DFT results

AgCuHgGeS4 [I-4] (at 300 K) was studied in r2SCAN, where its median heat-carrier MFP equals 21 nm, its median group velocity of heat-carrying phonons equals 1.5 km/s and its median τph (heat carriers) equals 16 ps.